Formula; System; Theory; Remark; Energy of the pre-reaction complex relative to the gas-phase molecule and the bare glass [eV]
a-InGaZnO₄; reaction Zn-O + H2 → Zn-H + H-O of one molecule with one Zn-O bond, at one 1.99 Å bond picked for a low product, with the attacked Zn bonded to 4 O, and the leaving O to 1 Ga, 1 Zn and 1 In at angles of 100° and 116° to the bond; r2SCAN on r2SCAN+rVV10 geometries; "not checked against measurements; a learned potential made the glass; other bonds change too; the search is unsure in glasses with a metal; includes a lasting rearrangement of the glass"; 0.93